Simulation summary

We ran SevenNet-0 (machine-learned potential) on MnCoPtNi in No. 25 (-0.5% biaxial strain in the (100) plane) and found that its energy difference ΔE with respect to the unstrained lattice is 0.629 meV/atom and its mean biaxial stress (tension positive) is -1.649 GPa.